With HSEsol, we obtain for ordered Ge0.5Si2.5N4 (F-43m, no. 216) a theoretical minimum direct band gap of 4.813 eV.
With GW (G0W0 from r²SCAN), we obtain for Sn3HfSSe7 (Cm) (+1% uniaxial strain along [010], other dimensions held) a theoretical minimum direct band gap of 1.108 eV.
With TPSS, we obtain for Ba2MoWO8 (I-4, no. 82) a theoretical minimum direct band gap of 4.494 eV.
With GGA-PBEsol, we obtain for Y5AgSe8 (I-4) (+2.25% shear strain between [001] and [100]) a theoretical minimum direct band gap of 1.600 eV.
With B1WC, we obtain for SPF3 (Pnma, no. 62) a theoretical minimum direct band gap of 4.264 eV.
With r2SCAN meta-GGA, we obtain for CsUO3Br (P21/m) (+2% uniaxial strain along [010]) a theoretical minimum direct band gap of 2.077 eV.
With TPSSh, we obtain for RbPtO6I (P312, no. 149) a theoretical minimum direct band gap of 3.188 eV.
With HSE06+D3(BJ), we obtain for C2H6Cl5SeTa (Cmc2_1, no. 36) (+3.38% shear, axes [001] and [100]) a theoretical minimum direct band gap of 3.262 eV.
With DSH, we obtain for C6H16O14 (P-1, no. 2) (at p = 2 GPa) a theoretical minimum direct band gap of 9.702 eV.
Calculations on Ga4Al4TeSe7 (P3m1, no. 156) (+1.5% equibiaxial strain in (0001)) with HSE06+D3(BJ) yield a theoretical minimum direct band gap of 1.794 eV.
With HSE06 hybrid DFT, we obtain for CsHAs2MoO9 (P21/c) a theoretical minimum direct band gap of 5.025 eV, a G_VRH of 9.61 GPa, a Hill-averaged Young's modulus of 23.82 GPa, a polycrystalline Poisson's ratio ν (Hill average) of 0.239, a longitudinal sound speed in the polycrystalline material of 2.805 km/s and a polycrystalline transverse sound velocity of 1.642 km/s.
Calculations on SrAg2S2 (I4_1/amd, no. 141) (+1.5% [100] uniaxial strain) with MN12-SX yield a theoretical minimum direct band gap of 3.168 eV.
With HSE06+D3(BJ), we obtain for Hf3Se4Te2 (C2/m, no. 12) a theoretical minimum direct band gap of 0.798 eV.
Calculations on KCN (potassium cyanide) (Cc, no. 9) (at p = 1 GPa) with HSE06 hybrid DFT yield a theoretical minimum direct band gap of 6.834 eV and a median photon energy of the optical transitions of 11.86 eV.
Calculations on WCl6 (tungsten hexachloride) (R-3, no. 148) (at p = 3 GPa) with rev-vdW-DF2 yield a theoretical minimum direct band gap of 1.332 eV.
With DD-r²SCANH, we obtain for Cs2SnCl4I2 (I4/mmm, no. 139) a theoretical minimum direct band gap of 3.495 eV and a median photon energy of the optical transitions of 10.35 eV.
Calculations on HP1-silicon disulfide (P2_1/c, no. 14) (-2.4% [001] uniaxial strain) with HSE06+D3 yield a theoretical minimum direct band gap of 4.510 eV, a hole effective mass mh* harmonically averaged over directions of 1.426 m_0, a strain energy of 2.384 meV per atom and a σ (uniaxial, tension positive) of -1.255 GPa.
Calculations on F (fluorine) (Cmce, no. 64) (at p = 4 GPa) with HSE06+D3 yield a theoretical minimum direct band gap of 6.283 eV.
With PBE0, we obtain for brownmillerite Sr2In2O5 (+0.8% equibiaxial strain in (100)) a theoretical minimum direct band gap of 3.025 eV.
Calculations on C12O12Ru4S4 (I-43m, no. 217) (at p = 1.5 GPa) with DD-r²SCANH yield a theoretical minimum direct band gap of 4.656 eV.
With HLE17, we obtain for CaPdCl6 (R-3m, no. 166) a theoretical minimum direct band gap of 1.012 eV.
With PBEsol+D3(BJ), we obtain for C16H10HgN4O2 (P-1, no. 2) a theoretical minimum direct band gap of 1.869 eV.
Calculations on C2H2BClF3N (P-1, no. 2) with mTASK yield a theoretical minimum direct band gap of 6.343 eV.
With HSE06 hybrid DFT, we obtain for Lu2ScAlO6 (C2/m, no. 12) (-3% [010] uniaxial strain) a theoretical minimum direct band gap of 5.468 eV and a hole effective mass mh* harmonically averaged over directions of 1.059 m_0.